Calculated properties

According to GGA-PBEsol, PbMgSeTe (space group P3m1) (pressure: 1.5 GPa) has an average electron effective mass of 0.39 m0. According to PBE+U, Na2FeInF7 (space group Imma) has a maximum site-projected spin moment of 3.770 μ_B. At the GGA-PBEsol level, Sc2F3Cl3 (space group P-6m2) shows a lowest Γ-point phonon frequency excluding acoustic modes (imaginary reported as negative) of -191.4 cm⁻¹. According to PBE+D3(BJ), Ta2Pt2S5Se3 (space group Pm) has an average nearest-neighbor distance at the 6-coordinate Pt site of 2.491 Å. According to MACE-MPA-0+D3(BJ) (machine-learned potential), ordered Rb0.5Li0.5TaO3 (space group Fm-3m) has an isotropic shear modulus μ (Hill approximation) of 115.5 GPa, a Young's modulus (Voigt–Reuss–Hill average) of 288.1 GPa, a c11 of 407.3 GPa, a c12 of 81.49 GPa, a c44 of 91.42 GPa and a polycrystalline Poisson's ratio ν (Hill average) of 0.247. At the GLLB-SC level, Zn6S5Se (space group P3m1) (under biaxial strain of -1% in the (0001) plane) shows an average electron effective mass of 0.19 m0. According to DFT-LDA, ordered Bi2S1.5Te1.5 (space group C2/m) (remark: doubtful: it includes the strain energy of another functional's geometry) has a ΔHf of -0.27 eV per atom. At the PBE+D3(BJ) level, ZnSnO2 (space group P4mm) shows a V/N of 16.8 Å^3/atom.